DFT results

| formula | space group | case | theory | remark | result |
|---|---|---|---|---|---|
| SiGe3N4O2 | P1 | - | DFT-PBE | doubtful: it includes the strain energy of another functional's geometry | formation energy -0.75 eV/atom |
| M'-YTaO$_{4}$(010) | - | thickness t = 5.5 Å | DFT-PBE | - | ionization energy 7.64 eV |
| As2S3 | C2/m | Si substituting for As (6-fold site), 1 in 12 | r2SCAN+D3(BJ) | - | lattice constant a 13.25 Å; lattice constant b 3.599 Å; lattice constant c 9.073 Å; mean distance from the doped site to its 6 nearest neighbours 2.327 Å; change in volume per atom -0.748 % |
| ordered In$_{0.5}$Ga$_{1.5}$BP$_{3}$ | #5 | - | MACE-MPA-0 (machine-learned potential) | - | volume 18.1 Å³/atom |